Computed values

alpha-quartz germanium dioxide (P3121), complex formed by an Al-on-Ge substitution and a Si-on-Ge substitution, charge 0, spin 1/2, about C1 symmetry, nucleus: Si with 4 O at 1.60 to 1.63 Å, part of the defect, 3.48 Å from the atom with the most spin by PBEsol on HSE06 geometries (remark: HSE06, which gave the structure, may spread the hole too far) => net spin on the atom (in its Voronoi cell) -0.001 electrons
monoclinic hafnium oxide (P21/c), complex formed by a Mg-on-Hf substitution and a Nb-on-Hf substitution, charge -2, spin 1/2, about C1 symmetry, nucleus: Nb with 7 O at 1.92 to 2.31 Å, part of the defect and with the most spin by r2SCAN on HSE06 geometries => net spin on the atom (in its Voronoi cell) 0.749 electrons
hexagonal lanthanum oxide, complex formed by a N-on-O substitution and a N-on-O substitution, charge +1, spin 1/2, on the O site with 6 La at a mean 2.73 Å and the O site with 4 La at a mean 2.39 Å, about Cs symmetry, nucleus: La with 6 O at 2.33 to 2.73 Å and 1 N at 2.91 Å, 2.91 Å from the atom with the most spin, mean of 2 alike by r2SCAN on HSE06 geometries (remark: this charge is never the stable one) => net spin on the atom (in its Voronoi cell) 0.006 electrons
4H-silicon carbide, complex formed by a Mg-on-Si substitution and O at an interstitial site, 4H polytype, charge +1, spin 1/2, on the quasi-cubic site of Si, about C1 symmetry, nucleus: C with 3 Si at 1.86 to 1.87 Å and 1 Mg at 2.10 Å, with the most spin by r2SCAN on HSE06 geometries => net spin on the atom (in its Voronoi cell) 0.488 electrons
gallium phosphide, complex formed by a S-on-P substitution and the Ga vacancy, charge 0, spin 1, about C3v symmetry, nucleus: Ga with 4 P at 2.34 to 2.37 Å, 2.34 Å from the atom with the most spin, mean of 3 alike by DD-PBE0 on HSE06 geometries => net spin on the atom (in its Voronoi cell) 0.006 electrons
tetragonal rutile tin dioxide, Y-on-Sn substitution, charge +1, spin 1, about C2v symmetry, nucleus: Sn with 6 O at 2.00 to 2.16 Å, 2.16 Å from the atom with the most spin, mean of 2 alike by DD-PBE0 on HSE06 geometries => net spin on the atom (in its Voronoi cell) -0.006 electrons
HZO (Pc), complex formed by a Ga-on-Hf substitution and a W-on-Hf substitution, polar orthorhombic phase, Hf and Zr in alternate (001) planes, charge -2, spin 3/2, about C1 symmetry, nucleus: Hf with 7 O at 2.04 to 2.26 Å, 3.43 Å from the atom with the most spin by PBEsol on HSE06 geometries => net spin on the atom (in its Voronoi cell) 0.013 electrons
cubic yttrium oxide (Ia-3), Si-on-Y substitution, charge +2, spin 1/2, on the Y site with 6 O at a mean 2.28 Å, about C1 symmetry, nucleus: Y with 6 O at 2.21 to 2.53 Å, 2.34 Å from the atom with the most spin by HSE06 => net spin on the atom (in its Voronoi cell) -0.006 electrons, net s spin on the atom (in its PAW sphere) -0.001 electrons, net p spin on the atom (in its PAW sphere) -0.005 electrons, net d spin on the atom (in its PAW sphere) -0.007 electrons